When F on O's site next to Hf on Y's site in cubic Y2O3 (Ia-3) (charge -1, spin 1/2, on the Y site with 6 O at a mean 2.28 Å, about C1 symmetry, nucleus: Y with 6 O at 2.24 to 2.38 Å, 3.71 Å from the atom with the most spin) is calculated with hybrid DFT (HSE06) (remark: hardly checked against measurements for such a metal; the orbital term is left out, and may be large; the isotropic part lacks core polarization), the ⁸⁹Y hyperfine A-tensor eigenvalue of smallest magnitude is -17.9 MHz, the ⁸⁹Y HFC principal value (middle in magnitude) is -18.8 MHz and the largest-magnitude principal value of the ⁸⁹Y hyperfine tensor is -27.1 MHz.